Zn4SnSSe4 (R3m)
functional: r2SCAN
D(E) averaged from about 0.2 eV below to about 0.2 eV above E_F: 0.118 states/eV per atom

AlAu2Cu9 (P-3m1)
functional: MACE-MPA-0 (machine-learned potential)
remark: without LO-TO splitting
maximum zone-center phonon frequency (no LO-TO splitting): 285 cm⁻¹

Rb2NbCl3F (Immm)
functional: PBEsol
formation enthalpy: -1.7 eV per atom

ScYN2 (Pmmm)
functional: LAK
remark: doubtful: it includes the strain energy of another functional's geometry
formation enthalpy: -1.9 eV per atom